Simulation summary

[RPBE on r2SCAN geometries] W substituting for Cu in amorphous Cu50Ta50, averaged over the different sites (remark: the same calculation in r2SCAN missed its lab check; a learned potential made the glass; only 1 site gave a value; sites were chosen for an easy hop of the host's atom): vacancy-hop activation energy relative to Cu self-diffusion (migration barrier difference minus binding energy) = 0.23 eV
[r²SCAN] Mg substituting for Cu in amorphous Cu50Ta50, averaged over the different sites (remark: this method missed its lab check; a learned potential made the glass; only 1 site gave a value; sites were chosen for an easy hop of the host's atom): vacancy-hop activation energy relative to Cu self-diffusion (migration barrier difference minus binding energy) = -0.32 eV
[RPBE on r2SCAN geometries] Ta substituting for Cu in amorphous Cu50Ta50, averaged over the different sites (remark: the same calculation in r2SCAN missed its lab check; a learned potential made the glass; only 1 site gave a value; sites were chosen for an easy hop of the host's atom): vacancy-hop activation energy relative to Cu self-diffusion (migration barrier difference minus binding energy) = -0.22 eV
[r²SCAN] Ag substituting for Cu in amorphous Cu50Zr50, averaged over the different sites (remark: this method missed its lab check; a learned potential made the glass; only 1 site gave a value; sites were chosen for an easy hop of the host's atom): vacancy-hop activation energy relative to Cu self-diffusion (migration barrier difference minus binding energy) = -0.20 eV
[r²SCAN] Rh on Cu's site in amorphous Cu50Zr50, mean over sites (remark: this method missed its lab check; a learned potential made the glass; some hops end in hardly any well; sites were chosen for an easy hop of the host's atom): vacancy-hop activation energy relative to Cu self-diffusion (migration barrier difference minus binding energy) = -0.14 eV
[PBEsol on r2SCAN geometries] Ag on Cu's site in amorphous Cu50Ta50, mean over sites (remark: the same calculation in r2SCAN missed its lab check; a learned potential made the glass; only 2 sites gave a value; sites were chosen for an easy hop of the host's atom): vacancy-hop activation energy relative to Cu self-diffusion (migration barrier difference minus binding energy) = -0.33 eV
[PBEsol on r2SCAN geometries] Rh substituting for Cu in amorphous Cu50Ta50, averaged over the different sites (remark: the same calculation in r2SCAN missed its lab check; a learned potential made the glass; only 2 sites gave a value; sites were chosen for an easy hop of the host's atom): vacancy-hop activation energy relative to Cu self-diffusion (migration barrier difference minus binding energy) = 0.00 eV
[PBEsol on r2SCAN geometries] Si on Cu's site in amorphous Cu50Ta50, mean over sites (remark: the same calculation in r2SCAN missed its lab check; a learned potential made the glass; only 2 sites gave a value; sites were chosen for an easy hop of the host's atom): vacancy-hop activation energy relative to Cu self-diffusion (migration barrier difference minus binding energy) = -0.13 eV